Calculated properties

r²SCAN+rVV10 run on CuLiO2 in No. 44 finished: net spin moment = 0.00 μB/atom
r2SCAN run on FePd6Al in Fm-3m finished: net spin moment = 0.00 μB/atom
r²SCAN+rVV10 run on RbCuC2 in P4/mmm finished: net spin moment = 0.00 μB/atom
r2SCAN run on CaGaN in P4/nmm finished: net spin moment = 0.00 μB/atom
r2SCAN run on NbTaTi in No. 107 finished: net spin moment = 0.00 μB/atom
r2SCAN run on GaKGe2Se6 in No. 1 finished: net spin moment = 0.00 μB/atom
r2SCAN run on Ca2Cu3O4Cl2 in I4/mmm (remark: the magnetic order is undecided) finished: net spin moment = 0.09 μB/atom
r²SCAN+U run on YVO4 in I41/amd finished: net spin moment = 0.00 μB/atom